r²SCAN with a full core hole gives an O atom (neighbours Ga at 1.87 Å (which has 4 O), Zn at 1.93 Å (4 O), Zn at 2.00 Å (5 O), In at 2.38 Å (5 O)) in amorphous mixed oxide of indium, gallium and zinc in the atomic proportions 2:3:1 (pristine, quenched model 4, 1 eV broadening, energies calibrated against the measured ZnO peak) (remark: not checked against measurements; a learned potential made the glass) an O K-edge σ_abs at peak 1 of 3 of 1.23 Mb, an oxygen K-edge photoabsorption cross section at peak 2 of 3 of 0.41 Mb and a photoabsorption cross-section σ at the 3rd of 3 O K-edge peaks of 0.43 Mb.

r²SCAN with half a core hole gives an O atom (neighbours Ga at 1.85 Å (which has 5 O), Ga at 1.96 Å (5 O), In at 2.08 Å (5 O)) in amorphous In-Ga oxide (In:Ga = 2:1) (defect-free, quenched sample 5, 1 eV broadening, energy scale calibrated to ZnO's measured peak) (remark: not checked against measurements; a learned potential made the glass) an O K-edge σ_abs at peak 1 of 4 of 1.40 Mb, an oxygen K-edge photoabsorption cross section at peak 2 of 4 of 0.84 Mb, a photoabsorption cross-section σ at the 3rd of 4 O K-edge peaks of 0.76 Mb and a σ_peak (O K-edge, peak 4 of 4) of 0.57 Mb.

LAK with a full core hole on r²SCAN geometries predicts that an O atom (neighbours Ga at 1.81 Å (which has 4 O), Ga at 1.85 Å (4 O), Zn at 1.96 Å (4 O)) in low-density amorphous InGaZnO4 (4.75 g/cm³) (pristine, quenched model 5, 1 eV broadening, energies calibrated against the measured ZnO peak) (remark: not checked against measurements; a learned potential made the glass) has a cross-section at the top of the only O K-edge NEXAFS peak of 1.16 Mb.

LAK with a full core hole on r²SCAN geometries predicts that an O atom (neighbours Ga at 1.83 Å (which has 4 O), Zn at 1.91 Å (4 O), Zn at 1.91 Å (4 O)) in amorphous Ga-Zn oxide (Ga:Zn = 1:2) (defect-free, quenched sample 7, rearranged to a lower form, 1 eV broadening, energy scale calibrated to ZnO's measured peak) (remark: not checked against measurements; a learned potential made the glass) has an O K-edge σ_abs at peak 1 of 2 of 0.96 Mb and an oxygen K-edge photoabsorption cross section at peak 2 of 2 of 0.40 Mb.

LAK with a full core hole on r²SCAN geometries gives an O atom (neighbours Ga at 1.96 Å (which has 5 O), Ga at 1.96 Å (5 O), In at 2.22 Å (5 O)) in amorphous mixed oxide of indium, gallium and zinc in the atomic proportions 1:4:1 (pristine, quenched model 1, 1 eV broadening, energies calibrated against the measured ZnO peak) (remark: not checked against measurements; a learned potential made the glass) an O K-edge σ_abs at peak 1 of 3 of 1.03 Mb, an oxygen K-edge photoabsorption cross section at peak 2 of 3 of 0.71 Mb and a photoabsorption cross-section σ at the 3rd of 3 O K-edge peaks of 0.71 Mb.